Calculated properties

| formula | symmetry | system | method | remark | result |
|---|---|---|---|---|---|
| clean ZrN(100) surface | - | ordered monolayer of the amine C12H27N (R-NH2 → RNH2*, R = dodecyl) | optB88-vdW on rev-vdW-DF2 geometries | not checked against measurements; a small difference, which magnifies errors | differential reaction energy per molecule from 3.18 to 3.82 molecules/nm² (negative = favorable) -2.2 eV; differential reaction energy per molecule from 3.82 to 4.77 molecules/nm² (negative = favorable) -1.9 eV |
| P atom inserted into amorphous Cu50Ta50 | - | relaxed from the largest voids, mean over sites | PBEsol on r2SCAN geometries | the same calculation in r2SCAN missed its lab check; a learned potential made the glass; some hops end in hardly any well; other atoms move most in some hops; single hops understate the barrier to diffusion | smallest single-jump activation barrier 0.82 eV |
| monoclinic HfO2 | P21/c | Sn on Hf's site next to Y on Hf's site, charge +1, spin 1, about C1 symmetry, nucleus: Sn with 6 O at 2.00 to 2.13 Å, part of the defect, 4.52 Å from the atom with the most spin | HSE | - | Voronoi spin population of the atom -0.007 electrons; s-orbital spin population in the atom's PAW sphere -0.003 electrons; spin-up minus spin-down p occupation in the atom's PAW sphere -0.005 electrons; Nd↑ − Nd↓ in the atom's PAW sphere -0.002 electrons |
| α-quartz SiO2(10-10) at 7.6 vicinal silanol groups/nm² | - | etch step (*O)2SiF2 + HF(g) → (*O)SiF3 + *OH (HF breaking the Si-O back bond; once the site has reacted with 1 HF), 1.31 nm² cell | HSE06-D3(BJ)//r2SCAN+rVV10 | - | theoretical gap between the highest occupied and lowest unoccupied levels of the thin slab before reaction, including surface states 7.31 eV; energy of the highest occupied state of the initial slab, referenced to vacuum -9.23 eV; LUMO level of the slab before the etch step (E_vac = 0) -1.92 eV; theoretical E_gap (thin slab, incl. surface states, TS) 7.14 eV; theoretical HOMO–LUMO gap of the thin slab with the reaction products adsorbed, including surface states 7.15 eV |
| ordered AlSb0.75As0.25 | P-43m, #215 | interstitial ruthenium atom, an ordered alloy, in the growth that favours it most, with chemical potentials relative to the elements of -1.3 eV for Ru | r2SCAN+rVV10 with HSE06 band edges | a lower state may be missing; the defect may not keep this charge in a larger cell; not checked against measurements | formation energy at the VBM for charge state -2 6.65 eV |
| O vacancy with added H and OH near the interface of GeO2 on Ge(001) | - | 0.4 Å into the amorphous GeO2 from interface 1 | r²SCAN | one site in one model; a lower structure may be missing; not checked against measurements | binding energy (positive if bound) relative to a free H atom and a free OH radical (charge +2 before and after) 6.53 eV; binding energy (positive if bound) relative to a free H atom and a free OH radical (charge +1 before and after) 5.57 eV; binding energy (positive if bound) relative to a free H atom and a free OH radical (charge 0 before and after) 6.24 eV; binding energy (positive if bound) relative to a free H atom and a free OH radical (Fermi level at the VBM of Ge) 6.24 eV; binding energy (positive if bound) relative to a free H atom and a free OH radical (Fermi level at mid-gap of Ge) 6.24 eV; binding energy (positive if bound) relative to a free H atom and a free OH radical (Fermi level at the CBM of Ge) 6.24 eV |
| otherwise uncovered (110) surface of AlAs | - | reaction C2H5* + H* → C2H6(g) (recombinative desorption) at two top atoms that face each other across a trough (Al-C2H5 and As-H), 1.36 nm² cell | transition-state theory on ωB97M-V//r2SCAN+rVV10 | r2SCAN+rVV10 missed its lab check on barriers | log10 of the rate constant in s⁻¹ at 400 °C 3.6; log10 of the rate constant in s⁻¹ at 550 °C 5.2; log10 of the rate constant in s⁻¹ at 700 °C 6.3 |
| AlP:Sn (F-43m, N_Sn = 7.6×10²⁰ cm⁻³, 3.12% of Al sites) | - | periodic array of neutral dopants, at the undoped r2SCAN lattice, no spin-orbit coupling | TASK on r2SCAN geometries | the same calculation in HSE06 missed its lab check | rigid-band conductivity effective mass of the pure host at the same free-electron density 0.405 mₑ; unscreened ħω_p (undoped host, rigid bands, same electron concentration) 1.61 eV |